DFT results

Crystal & System & Theory & Remark & Initial-state In 1s core-level binding energy shift relative to the In average in the defect-free film [eV] & Initial-state In 1s core-level shift (CLS) from the same atom's binding energy in the pristine structure [eV] \\
\hline
am-InGaZnO4 & In atom (bonded to 5 O; to 6 O without the defect; 2.36 Å from the defect) at an O vacancy holding two H (charge +2; as one H on metal and a hydroxyl; the missing O was bonded to 3 In and 1 Ga; nearest metals In at 2.1 Å, In at 2.2 Å, Ga at 2.3 Å, In at 2.4 Å and Ga at 3.4 Å) & r²SCAN & not checked against measurements; a learned potential made the glass; without the cell's charged background, about 0.2 eV higher per unit of positive charge; with the core hole its sign may differ & 0.66 & 0.25 \\